With rev-vdW-DF2, we obtain for the band of the antisymmetric Si-H stretch of SiH2 bonded to C and Si (one mode per cell) at the reacting site before the step SiH2CH3* → SiH* + CH4(g) (at two bonded surface atoms (Si-SiH2CH3 and Si-H)) on Si(110) covered with hydrogen except at the reacting site (lateral cell size 1.3 nm²) a mean bond length ⟨r⟩ of the stretching bonds of 1.497 Å.
With rev-vdW-DF2, we obtain for the band of the O-H stretch of weakly hydrogen-bonded OH bonded to Si (one mode per cell) at the reacting site after the step O-H* + SiMe3Cl → O-SiMe2Cl* + CH4 on amorphous SiO2 with 4.1 OH per nm² (1.5 nm² cell) (remark: one small patch, and a learned potential made the glass; the product may have lower forms) a mean bond length ⟨r⟩ of the stretching bonds of 0.985 Å.